Computed values

crystal	space group	case	functional	migration barrier for interstitial Na, by a learned potential [eV]	migration barrier for interstitial Na in all three directions, by a learned potential [eV]
ScMgNaBr6	Fdd2	ion: Na, by: interstitial	the learned potential PET-MAD (on structures that it relaxed and DFT didn't)	0.49	0.76